Calculated properties

| formula | space group | case | method | remark | computed band gap [eV] | expt. |
|---|---|---|---|---|---|---|
| Sn5Pb4Si3 | P3m1 | +3% biaxial strain parallel to (11-20) | HSE | - | 0.00 | - |
| GeH3BrClF | Pnma | - | vdW-DF-cx | - | 2.40 | - |
| beta-As2Te3 | R-3m | +0.8% uniaxial strain along [0001] | rev-vdW-DF2 | doubtful: the gap is so narrow that the bands may be crossed or inverted | 0.10 | unstrained As2Te3 (amorphous): optical gap = 0.83 eV (300 K, liquid quenched) |
| Sr3Pd7Cu2 | R-3m | P = 2.5 GPa | HSE | - | 0.00 | - |
| CdMn2GeO6 | R3 | - | GGA-PBEsol | - | 0.31 | - |
| YZrNO2 | I212121 | P = 8 GPa | HSE | - | 3.51 | - |
| Au2CuGa | P4/mmm | - | HSE | - | 0.00 | - |
| Fe6GaCd | P4/mmm | in the Fe6GaIn lattice | HSE | doubtful: it relaxed to a cell whose proportions differ from the given one's by over 8% | 0.00 | - |
| barium zinc tungstate (Ba2ZnWO6) | R-3m | - | HSE | - | 4.58 | - |
| Cd2HfZrN4 | P2/m | - | LDA | - | 1.67 | - |
| Zn4Cu3 | I4/mmm | [110] axis strained uniaxially by -1.5% | HSE | - | 0.00 | - |
| GaAl4N2P3 | R3m | - | B1WC | - | 0.51 | - |